Calculated properties

TiSi4TaC6 in P3m1 by DFT-PBEsol (remark: without LO-TO splitting) → ω_max(Γ) 851 cm-1